Calculated properties

| Crystal | System | Theory | Remark | ¹⁷O C_Q [MHz] |
|---|---|---|---|---|
| InGaZnO4 in the amorphous phase | O atom (bonded to 2 In and 2 Ga; to 1 In and 2 Ga without the defect; 3.25 Å from the defect) at an O vacancy holding two H (charge +2; as one H on metal and a hydroxyl; the missing O was bonded to 2 Ga and 1 Zn; nearest metals Ga at 1.8 Å, Ga at 1.9 Å, Zn at 2.5 Å, Zn at 3.9 Å and Ga at 3.9 Å) | LAK on r²SCAN geometries | such values missed their lab check; a learned potential made the glass | -2.92 |